Calculated properties

When the gas-phase dissociation Co(CO)(NO)(py) → Co(NO)(py) + CO (py: pyridine) is calculated with r²SCAN-D4//ωB97X-D3(BJ) (remark: not checked against measurements; the double hybrid and the other functionals disagree), the bond dissociation energy at 0 K is 0.94 eV.
We ran r2SCAN on an O atom (bonded to 3 In; 3.72 Å from the defect) at an O vacancy with one H 3.4 Å away (charge -1; as H on metal; the missing O was bonded to 2 In, 1 Ga and 1 Zn; the metals nearest to the vacant site are In at 1.9 Å, In at 1.9 Å, In at 2.5 Å, Zn at 2.5 Å and Ga at 3.3 Å) in non-crystalline In–Ga–Zn oxide with [In]:[Ga]:[Zn] = 3:1:1 (remark: such values missed their lab check; a learned potential made the glass; metals trap two of the electrons, and in HSE06 such forms are almost never as stable as charge +1) and found that its ¹⁷O NMR quadrupolar coupling parameter C_Q is 5.06 MHz and its electric-field-gradient (EFG) asymmetry η is 0.28.
When CCTBA adsorbed on bare Pt(111) (undissociated, 0.94 molecules/nm²) is calculated with rev-vdW-DF2 (remark: the same calculation in r2SCAN+rVV10 missed its lab check; partly dissociated, with a bond stretched by over 18%; at best metastable, as a reacted form is lower in r2SCAN+rVV10), the E$_{ads}$ (negative for stable adsorption) is -4.84 eV.
When W in an interstitial position in GaN (charge +2, spin 1, about Cs symmetry, nucleus: Ga with 4 N at 1.92 to 1.97 Å, 3.29 Å from the atom with the most spin, mean of 2 alike) is calculated with DD-PBE0 on HSE06 geometries (remark: the isotropic part lacks core polarization), the gallium-69 contact hyperfine constant is 17.1 MHz and the ⁶⁹Ga anisotropic hyperfine parameter b (A∥ = a + 2b) is 1.04 MHz.
When Ir on La's site in hexagonal La2O3 (P-3m1) is calculated with r²SCAN with HSE06 band edges (remark: such peaks were too low in GaN), the luminescence band maximum for radiative capture of a hole by the defect with charge -1 is 1.75 eV.
When the reaction CH3CH2OH* → CH3CHOH* + H* on Ir(111) precovered with 2.9 CH2CHCH2 per nm² (1.03 nm² cell) is calculated with rev-vdW-DF2 (remark: this method missed its lab check on clean surfaces' barriers; any barrier to entering the layer is left out), the apparent activation barrier, referenced to the gas-phase reactant is 0.27 eV.
We ran r²SCAN on HSE06 geometries on a H–In defect pair ($\mathrm{H_{i}}$–$\mathrm{In_{Hf}}$) in m-HfO$_{2}$ (q = -1, S = 1/2, approximately C1 symmetry) (remark: this charge is never the stable one) and found that its net spin magnetization summed over all H sites is 0.01 electrons, its net spin magnetization summed over all Hf sites is 0.64 electrons, its net spin magnetization summed over all In sites is 0.00 electrons and its net spin magnetization summed over all O sites is 0.35 electrons.
When the NH$_{3}$-assisted hydrolysis of the Si-O bond of Si(OH)$_{3}$-OH in aqueous solution (associative pathway, 3 additional explicit waters, etchant concentration 1 mol/L) is calculated with B3LYP-D4/C-PCM (remark: this method missed its lab check), the ΔG(lower → upper point) at T = 25 °C using the barrier-determining pair from ωB97M-V is 64.3 kJ/mol.
We ran ωB97M-V/SMD//B3LYP-D4 on the aqueous cleavage of the Sc-O bond of Sc(OH)2(H2O)-OSi(OH)3 (a cluster model of a silicate of Sc) by F⁻ (3 further explicit waters, etchant at 1 mol/L, a path on which the metal first binds the new group) (remark: this method missed its lab check; the metal has fewer neighbors than in many solids, so may react far more easily than its film; the metal may hold too few waters; ωB97M-V's barriers on metals are below measured ones; forms with a further bridge, which can be much lower, were left out) and found that its Δ‡G at 25 °C (greatest increase from the reactants or any preceding local minimum) is 46.6 kJ/mol and its lg(k/s⁻¹) per bond from Eyring theory at 25 °C and c(etchant) = 1 mol/L is 4.6.
We ran binary-encounter-Bethe (BEB) theory on Hartree-Fock orbitals with an ωB97M-V threshold on gaseous CoOBr2 (name: dibromooxocobalt) (remark: not checked against measurements; its ionization threshold is unsure) and found that its 12 eV total electron ionisation (EI) cross-section is 0.251 Å², its 15 eV total electron ionisation (EI) cross-section is 2.02 Å² and its 20 eV total electron ionisation (EI) cross-section is 4.68 Å².
When gaseous HfF(NMe2) (name: (dimethylamido)fluorohafnium) is calculated with binary-encounter-Bethe (BEB) theory on G0W0 levels//ωB97X-D3(BJ) (remark: not checked against measurements), the 8 eV total electron ionisation (EI) cross-section is 0.694 Å², the 10 eV total electron ionisation (EI) cross-section is 1.74 Å², the 12 eV total electron ionisation (EI) cross-section is 2.78 Å², the 15 eV total electron ionisation (EI) cross-section is 4.29 Å², the 20 eV total electron ionisation (EI) cross-section is 7.33 Å² and the 30 eV total electron ionisation (EI) cross-section is 11.4 Å².
We ran harmonic transition-state theory on RPBE//rev-vdW-DF2 on the reaction Pt(CH3)3(Cp)* → Pt(CH3)3* + (Cp)* on Si-terminated PtSi(011) (axes b < a < c) precovered with 3.8 CH3 per nm² (periodic surface cell of 1.58 square nanometres) (remark: the barrier may be too high, as the path starts above the reactants' lowest state; the saddle has no imaginary mode on a rigid slab; may be too fast, as any rise to the separated fragments isn't counted; further bonds break past the saddle) and found that its decadic logarithm of the reactive sticking coefficient at 300 °C in the absence of blocking by the layer is -21.6.
When a K-on-Zn substitution in ZnO (charge 0, spin 1/2, about Cs symmetry, nucleus: Zn with 4 O at 1.96 to 1.99 Å, 3.34 Å from the atom with the most spin, mean of 2 alike) is calculated with r²SCAN on HSE06 geometries (remark: the sign means little, as η is near 1), the ⁶⁷Zn quadrupolar coupling constant C$_{Q}$ is 3.52 MHz.
We ran r²SCAN+rVV10 on the band of the Al-O stretch of O bonded to two Al and Hf (mixed with the bend of CH bonded to two C; one mode per cell) at the reacting site after the step O-H* + Hf(MeCp)2Me(OMe) → O-Hf(MeCp)2(OMe)* + CH4 on hydroxylated α-Al$_{2}$O$_{3}$(0001) surface with 15.3 bridging OH groups per nm² (slab model with a cell area of 1.4 nm²) (remark: not checked against measurements; the product may have lower forms) and found that its IR intensity per cell with the field normal to the surface is 65 km/mol.
We ran PBEsol ΔSCF on r²SCAN+rVV10 geometries on an N atom (in C12H29N3Ta; bonded to 2 C and Ta; one of 2 alike) of reacted Ta(NtBu)(NEt2)3 (split into C12H29N3Ta (on O and Zr) and C4H10N (on Zr)) on clean (-111)-oriented monoclinic ZrO$_{2}$ surface (adsorbate coverage of 0.56 per nm²) (remark: not checked against measurements; other products may be lower) and found that its N 1s core-electron binding-energy shift compared with N bonded to 2 C and Ta in isolated gas-phase Ta(NtBu)(NEt2)3 is 0.61 eV.
When a H–Cl defect pair ($\mathrm{H_{i}}$–$\mathrm{Cl_{C}}$) in 4H-SiC (C(h) site, total magnetization 0 μ_B (q = 0) and 1 μ_B (q = -1)) is calculated with HISS (remark: a lower electronic state was found; depends on the cell's size; such values missed their lab check), the energy released on relaxing charge state 0 from the equilibrium geometry of charge state -1 to its own is 0.76 eV, the Huang–Rhys factor S for relaxation in charge state 0 from the geometry of charge state -1 is 13, the 1D effective phonon energy ħΩ, charge 0, 0/-1 CCD is 54 meV, the energy released on relaxing charge state -1 from the equilibrium geometry of charge state 0 to its own is 0.60 eV, the Huang–Rhys factor S for relaxation in charge state -1 from the geometry of charge state 0 is 11 and the 1D effective phonon energy ħΩ, charge -1, 0/-1 CCD is 49 meV.
We ran harmonic transition-state theory on optB88-vdW//rev-vdW-DF2 on the reaction H2O* → OH* + H* on Al-terminated D023-ZrAl3(110) (remark: the same calculation in rev-vdW-DF2 missed its lab check on barriers) and found that its log10 of the forward rate coefficient in s⁻¹ at 200 °C is 10.0, its log10 of the forward rate coefficient in s⁻¹ at 300 °C is 10.4, its log10 of the forward rate coefficient in s⁻¹ at 400 °C is 10.7, its log₁₀(k_−1/s⁻¹), reverse step, per site with θ = 1 for each reacting adsorbate, T = 300 °C is -2.1 and its log10 of the reactive sticking coefficient at 300 °C is -0.3.
We ran optB88-vdW//rev-vdW-DF2 on RuCp2 adsorbed on Ru(10-15) precovered with 11.8 H per nm² (periodic surface cell of 1.69 square nanometres) (remark: the same calculation in rev-vdW-DF2 missed its lab check on clean surfaces; an adsorbate's ring lies on the surface, and has nearly left its metal) and found that its adsorption energy (negative values indicate binding) is -1.97 eV.
When the aqueous cleavage of the Si-O bond of Si(CH3)2-O in the ring Si(CH3)2O(SiH2O)3 (a cluster model of a low-k organosilicate) by HF with H3O⁺ (reactants plus 3 explicit H2O, preformed etchant complex conc. 1 M, direct non-adduct route) is calculated with LC-ωPBE-D3(BJ)/SMD//B3LYP-D4 (remark: this method missed its lab check), the G$_{rel}$ of the reactant complex (RC) at 25 °C, with the infinitely separated reactants set to zero is 30.1 kJ/mol, the G$_{rel}$ of the TS (Si–F formation + Si–O scission + 3 H transfers, 25 °C, zero at isolated reactants) is 90.0 kJ/mol and the G(product complex) − G(separated reactants) at 25 °C is 19.3 kJ/mol.
We ran r²SCAN molecular dynamics on the recoil ejection of Cl from the surface of rearranged amorphous InGaZnO$_{4}$ with OH, then modified by adding 0.9 HCl per nm² (outward normal impulse on an outermost chlorine atom bound to 1 surface indium atom, recoil energy 4.817 eV, one trajectory in a 1.16 nm² simulation cell at 0 K) (remark: a learned potential made the glass) and found that its outward z-displacement of Cl at time 10.3 fs is 0.52 Å, its outward z-displacement of Cl at time 22.3 fs is 1.06 Å, its outward z-displacement of Cl at time 34.3 fs is 1.55 Å, its outward z-displacement of Cl at time 47.8 fs is 2.03 Å and its outward z-displacement of Cl at time 62.8 fs is 2.51 Å.
We ran r2SCAN on an In atom (bonded to 5 O; 3.19 Å from the defect) at an O vacancy (charge +2; the missing O was bonded to 2 In, 1 Ga and 1 Zn; nearest metals Ga at 2.1 Å, Zn at 2.4 Å, In at 2.4 Å, In at 2.7 Å and Ga at 3.0 Å) in amorphous In-Ga-Zn oxide (In:Ga:Zn = 2:1:2) (remark: not checked against measurements; a learned potential made the glass; includes a lasting rearrangement of the glass; without the cell's charged background, about 0.2 eV higher per unit of positive charge; with the core hole its sign may differ) and found that its initial-state ΔBE(In 1s) vs. the In mean in the defect-free film is 0.28 eV and its initial-state In 1s core-level binding energy shift relative to the same atom in the defect-free structure is -0.21 eV.
When interstitial H in amorphous In-Si-O with an In/Si atomic ratio of 14/1 (152-atom supercell, sample 4) is calculated with HSE06 (relaxed in HSE06) (remark: a learned potential made the glass; the activation energy is too high, to judge by measurements on In-Ga-Zn oxides), the percolation threshold energy for long-range hopping above the most stable site, charge state +1 is 1.10 eV.
When C$_{2}$H$_{4}$* on Si-terminated HfSi(210) (cell axes b < c < a) is calculated with rev-vdW-DF2 (remark: this method missed its lab check), the adsorption energy (negative values indicate binding) is -0.83 eV and the formation energy referenced to gas-phase CH$_{4}$ and H$_{2}$ is 1.53 eV.
When Br hopping between interstitial positions in RhSi (Pnma) (stable configuration: substitutional Br on the Si sublattice plus the ejected Si atom) is calculated with PBEsol on rescaled r²SCAN geometries (remark: not checked against measurements; the lowest interstitial has a host atom off its site, which may take a high barrier to reach; the small cell strains the interstitial, raising its energy; the small cell strains the saddle, raising its energy; a lower path may have been missed), the classical migration barrier in the [010] direction (no zero-point correction) is 1.84 eV and the migration energy E$_{m}$ along [010] including r2SCAN ZPE is 1.83 eV.
When an In atom (bonded to 5 O; to 6 O without the defect; 2.39 Å from the defect) at an O vacancy (charge 0; the missing O was bonded to 2 In and 1 Ga; nearest metals In at 1.7 Å, Ga at 1.9 Å, In at 2.4 Å, In at 3.4 Å and In at 3.4 Å) in indium gallium oxide (amorphous, 2 In per 1 Ga) is calculated with r2SCAN (remark: such values missed their lab check, which had only other elements; a learned potential made the glass; it may ionize in a larger cell; the sign means little, as η is near 1), the ¹¹⁵In quadrupolar coupling constant C_Q is -264 MHz and the electric-field-gradient (EFG) asymmetry η is 0.99.
When the reaction B(CH3)3(g) → B(CH3)2* + CH3* (dissociative adsorption; the two halves go to the two atoms of one dimer) at whichever two nearby dimer atoms give the lowest path (bare Si and bare Si) on Si (001) 2x1 (clean surface) (computational cell spanning 2.36 nm^2) is calculated with r²SCAN+rVV10, the zero-point correction to the barrier height measured from the adsorbed reactants is -0.01 eV, the zero-point vibrational energy (ZPVE) correction to the transition state energy with respect to the isolated reactants is 0.02 eV, the ZPE correction to the pre-reaction adsorption energy is 0.03 eV and the zero-point correction to the energy of reaction, from isolated reactants to the product is 0.02 eV.
We ran r²SCAN ΔSCF on an O atom (bonded to 2 Si at 1.68 to 1.71 Å and 1 Ti at 2.54 Å; 2.3 Å from the defect's centre; 2.3 Å into the amorphous SiO2 from the electrode's outer plane) at an O vacancy (2.0 Å into the amorphous SiO2 from the electrode's outer plane) in a stack of amorphous SiO2 between TiN(001) electrodes with 1.7 more O per nm² (remark: atoms' shifts narrowly missed their lab check; one small model of the interface; the oxide's binding energies are probably too high) and found that its O 1s BE (vs. E$_{F}$, calibrated to one measured line) is 532.53 eV.
We ran r²SCAN + one-dimensional multiphonon theory with HSE06 coupling on a Na–Ge defect pair ($\mathrm{Na_{i}}$–$\mathrm{Ge_{Si}}$) in α-quartz SiO$_{2}$ (P3$_{2}$21) (N↑ − N↓ equivalent to 1 μB at q = 0 and 0 μB at q = -1, higher-lying local minimum at q = -1) (remark: one charge is never the lowest (negative U); such values missed their lab check badly, and real capture can be far faster) and found that its direct non-radiative multiphonon capture cross-section for electrons at 300 K, defect initially in charge state 0 is 4e-14 cm².
When thermal ALD of W on W(110) from WH2Cp2, then O2, then H2 (doses: 10 Pa for 2 s then 100 Pa for 10 s then 100 Pa for 10 s, with 5 s purges) is calculated with a mean-field microkinetic model on optB88-vdW//rev-vdW-DF2 (worse than guessing on published processes) (remark: this model missed its lab check; the precursor already loosens a ligand as it lands; the model has no sink for the precursor's carbon, so any that stays limits growth; saturation is unsure, as dense layers rebuild the surface; no growth of W, with solid W17O47 favoured; that may be false, as this functional puts deposition too far uphill), the net W deposition per ALD cycle at 100 °C is 0.00 atoms/nm² and the net W deposition per ALD cycle at 200 °C is 0.00 atoms/nm².
When a vacancy on the Si site near the interface of the HfO$_{2}$/SiO$_{2}$ layers on Si(001) (in Si, 1.7 Å from interface 1 (upper Si(001) face in contact with SiO$_{2}$), site coordinated by 4 Si) is calculated with HSE06 (remark: one site in one model; one charge is only metastable; a nearby site is lower; a lower state of another sort isn't counted; the defect moves or rebonds away from this site; includes a wider rearrangement of the stack; this method missed its lab check), the E$_{t}$ − E$_{v}$ (+2/+1), Si is -0.04 eV, the E$_{C}$ − E$_{t}$ (+2/+1, Si) is 1.17 eV, the Fermi level above the amorphous SiO$_{2}$ VBM at which charge states +2 and +1 have equal formation energy is 3.92 eV, the separation between the amorphous SiO$_{2}$ conduction-band edge and the +2/+1 trap level, E$_{C}$ − E$_{t}$ is 3.56 eV, the Fermi level above the amorphous HfO$_{2}$ VBM at which charge states +2 and +1 have equal formation energy is 3.16 eV and the separation between the amorphous HfO$_{2}$ conduction-band edge and the +2/+1 trap level, E$_{C}$ − E$_{t}$ is 2.40 eV.
We ran r²SCAN+rVV10 on polar orthorhombic Hf$_{0.5}$Zr$_{0.5}$O$_{2}$ (space group Pca2₁) (-2% biaxially strained (101) film, disorder represented by a single Hf$_{16}$Zr$_{16}$O$_{64}$ SQS, concerted polarization flip, polar and spacer layers exchanging roles) (remark: not checked against measurements) and found that its ΔE$_{sw}$ (switching barrier) is 47.8 meV per formula unit, its spontaneous polarization P$_{s}$ (half the switched charge along c) is 58.2 μC cm⁻² and its out-of-plane spontaneous polarisation is 42.7 μC cm⁻².
We ran r²SCAN+rVV10 on the etch step (*N)2(*NH)Si(NH2) + HF(g) + HF(g) → (*N)2SiF(NH2)···*NH2 + HF(g) (HF adding across the Si-N back bond (to *NH), with a second HF as the proton's relay) on amorphous Si3N4 with 4.3 NH2 and 4.3 NH per nm² (at the Si that starts bonded to N at 1.71, N at 1.71, N at 1.81 and N at 1.85 Å, 1.16 nm² cell) (remark: this method missed its lab check on barriers; a higher saddle may lie on the way; its edge-sharing tetrahedra may be unusually reactive; one patch of a glass that a learned potential made; one site of one small amorphous model; other bonds change too; the saddle covers only a later part of the step; the surface is metastable, as it has a lower form) and found that its transition-state energy relative to the separated reactants is -0.78 eV.